* tantalum phosphide (TaP) in I4_1md, point defect Nb_Ta, doped with 25% niobium: DFT-r2SCAN unit-cell parameter a 3.329 Å, c lattice constant 11.40 Å, ⟨d⟩ from the doped site to its 6 NNs 2.536 Å, ΔV/V (per-atom volumes) 0.190 %
* Zr-Mo-Cu compound Zr2MoCu in Fm-3m, point defect W_Mo, 1 out of 8: HISS density of states N(E) averaged over approximately EF ± 0.4 eV 0.565 states/eV per atom
* Ni6Co8AlRu in I4/mmm: PET-OMat-S (machine-learned potential) volume per atom 11.1 Å3/atom
* PtTeCl2, neutral point defect Va_Te in a sheet, 32-atom supercell: SOGGA (remark: doubtful) electron affinity (EA) 5.03 eV
* Sr-Pd-In compound SrPd4In6 in I-42m, (100)-oriented surface, 10.5 Å thick: DFT-HSE06 vacuum work function 4.12 eV
* Sr-Zn compound SrZn in Pnma, (001)-oriented surface, 15.5 Å thick: DFT-HSE06 (remark: doubtful: it includes the strain energy of another functional's geometry) surface energy 0.50 J/m2
* Ti-Pt-In compound Ti2Pt2In, (100)-oriented film, thickness ≈ 7 Å, indices referred to the ordered cell, Cu substituted for the outermost Pt: DFT-PBEsol magnetic moment per atom 0.06 μB per atom
* La2Zn2Al3 in Cmcm: DFT-HSE06 bulk elastic modulus 65 GPa
* Rh-Pd-Cu-In compound RhPdCuIn in F-43m, point defect Ru_Rh, 1 out of 8: DFT-r2SCAN (remark: doubtful) substitution energy E_sub 1.42 eV
* BaSbAs in P21/m, (010) surface, 6.4 Å film: DFT-PBEsol surface energy 0.65 J/m2
* manganese iron gallium nitride (Mn6FeGaN2) in Fm-3m, point defect O_N, 1 out of 8: DFT-r2SCAN unit-cell parameter a 7.875 Å, ⟨d⟩ from the doped site to its 6 NNs 2.000 Å, ΔV/V (per-atom volumes) 0.389 %
* Cr2FeRhN in P4/mmm: BEEF-vdW density of states N(E) averaged over approximately EF ± 0.4 eV 1.336 states/eV per atom, maximum site-projected spin moment 0.001 μB